Calculated properties

Task: estimate the PET-MAD-S 1.6 (machine-learned potential) result for Ga$_4$AlAsSb$_4$ (Cm, monoclinic).
Answer: formation enthalpy -0.3 eV atom⁻¹

Task: estimate the DFT (PBE) result for GaSi$_2$VO$_8$ (I$\bar{4}$m2, tetragonal).
Answer: formation enthalpy -2.1 eV atom⁻¹